Within r2SCAN+rVV10, the reaction Ru(CO)3(tmm·H)* + H2 → RuH(CO)3* + tmm·H2 on a-Al₂O₃ (7.2 OH/nm²) after the reaction O-H* + Ru(tmm)(CO)₃ → O-Ru(CO)₃(tmm·H)* (in-plane cell area 1.11 nm²) (remark: not checked against measurements; one patch of a glass that a learned potential made; the precursor's own reaction is doubtful; the slab has a lower form) is found to have an activation barrier from the adsorbed state of 1.40 eV, a saddle-point energy relative to the isolated reactants of 1.28 eV, a ΔE, separated reactants → adsorbed products of -0.52 eV, an overall energy change of reaction from isolated reactants to isolated products of 1.13 eV, an annealed-surface reaction energy, separated reactants to separated products of -0.58 eV and a gaseous product desorption energy of 1.66 eV.
The reaction SiCl2(g) + Cl* → SiCl3* (insertion in a surface bond) at a surface Si atom on Si(111) surface with Cl termination (in-plane supercell area 1.15 nm²) was studied in HSE06-D3(BJ)//r2SCAN+rVV10 with a CCSD(T) cluster correction (remark: not checked against measurements), where its activation energy from the adsorbed state equals 1.12 eV, its energy of the transition state above the separated reactants equals 0.79 eV, its backward reaction barrier equals 1.61 eV and its Ea,overall (largest energy increase from any state to a later one) equals 1.12 eV.
Within r2SCAN+rVV10, the reaction O-AlMe2* + OH → O-AlMe(OH)* + Me (ligand's substitution by a radical; following O-H* + AlMe3 → O-AlMe2* + CH4; the grafted Al is bonded to one O and one OH of the surface) on OH-terminated α-cristobalite SiO₂(101) with 4.9 OH nm⁻² as single silanols (A_cell = 1.63 nm²) (remark: not checked against measurements; an electron probably moves on adsorption; the surface has already gained unpaired spins) is found to have an activation energy from the adsorbed state of 0.12 eV.
The ligand transfer O* + CF4 → O-CF3* + F*, which hands F to a top Mo atom (originally bonded to 6 O) on α-MoO₃ (010), clean surface (1.29 nm² slab cell) was studied in r2SCAN+rVV10 (remark: not checked against measurements; the slab may be too thin), where its activation energy from the adsorbed state equals 3.08 eV, its ΔETS (relative to the separated reactants) equals 2.85 eV, its backward reaction barrier equals 2.54 eV and its Ea,overall (largest rise from any state to a later one) equals 3.08 eV.